Simulation summary

Formula  Case  Functional  Remark  Shift of the onset of the O K-edge absorption (relative to the same atom without the defect) [eV]  Shift of the centroid of the O K-edge absorption (relative to the same atom without the defect) [eV]
amorphous InGaZnO4 of low density (5.53 g/cm³)  O atom (of a hydroxyl; neighbours Ga at 1.87 Å (which has 4 O), In at 2.22 Å (6 O); H at 0.980 Å; 0.98 Å from the defect) at interstitial H (charge +1; as a hydroxyl; nearest metals Ga at 2.4 Å, In at 2.7 Å, Ga at 2.8 Å, Zn at 2.9 Å and Ga at 2.9 Å)  r²SCAN with half a core hole  such values missed their lab check; a learned potential made the glass  1.98  1.10